Computed values

| Compound | Space group | Case | Method | Remark | Result |
|---|---|---|---|---|---|
| TiMoSi2C4 | P3m1 | neutral Si vacancy (site 2 of 2), 32-atom cell, from the pure elements | r²SCAN | - | formation enthalpy 4.0 eV |
| LiP | P2₁/c | - | HSE06 | - | computed largest Eg near the Fermi energy 1.472 eV; computed HOMO-LUMO gap 1.472 eV |
| (1 0 0)-oriented ZrYAs surface | I4/mmm | 8.1 Å thick | HISS | doubtful: it includes the strain energy of another functional's geometry | specific surface energy 1.5 J m⁻² |
| (101̄0)-oriented AlCoHf surface | P6̄2m | 5.9 Å thick | r²SCAN | doubtful | density of states N(E) averaged over approximately EF ± 0.2 eV 0.859 states/eV per atom |
| (101̄0)-oriented Zn₃NiZr₂ surface | P6₃/mmc | 4.4 Å thick | PBEsol | - | specific surface energy 1.7 J m⁻² |
| AlCuPtMn | - | (110)-oriented slab, around 11 angstroms thick, outermost aluminum swapped out for indium | r²SCAN | - | magnetization M 1.1 μ_B/atom |
| CdK₂GeSe₄ | - | (100)-oriented slab, approximately 8 Å thick, indexed in the unit cell of the ordered structure | PBEsol+D3(BJ) | - | VBM depth below vacuum 5.3 eV |
| (1 0 0)-oriented Ti₃Ge surface | Cmcm | 9.0 Å thick | HSE06 | - | computed electronic band gap 0.0 eV |
| (1 1 0)-oriented CrMo₃ surface | P4/mmm | 8.7 Å thick | vdW-DF3-opt2 | - | WF 4.9 eV |
| Cu₉LaSr₂ | C2/m | lithium at the copper position (site 3 of 3), 1 out of 27 | HSE06 | doubtful: it includes the strain energy of another functional's geometry | substitution energy 0.1 eV |
| Ir₂W₃NbTa₄ | Amm2 | - | MACE-MPA-0 (machine-learned potential) | doubtful: the cell and its end members may not have kept one structure | mixing energy relative to Ta₂W₂Ir and Ta₂Nb₂Ir in the I4/mmm structure -13.20 meV per atom |
| LiInSi2O6 | C2/c | (001) surface, 7.6 Å film | HSE12 | - | VBM depth below vacuum 7.4 eV |
| Ti4Fe5Ga | P4/mmm | (101) surface, 11.4 Å film | r²SCAN | doubtful | density of states N(E) averaged over approximately EF ± 0.2 eV 0.467 states/eV per atom; DOS spin polarization near EF -0.70 %; maximum local spin moment 3.035 Bohr magnetons |
| Ti4Ru | R-3m | (11-20) surface, 4.4 Å film | r²SCAN | - | WF 4.2 eV |
| CuAuRb₂Te₂ | - | (100)-oriented slab, thickness ≈ 8 Å, indices referred to the ordered cell, K substituted for the outermost Rb | r²SCAN | - | computed direct gap Eg,dir 1.638 eV |
| Ir2B3 | P63/mmc | (10-10) surface, 5.4 Å film | vdW-DF2 | - | density of states N(E) averaged over approximately EF ± 0.2 eV 0.173 states/eV per atom |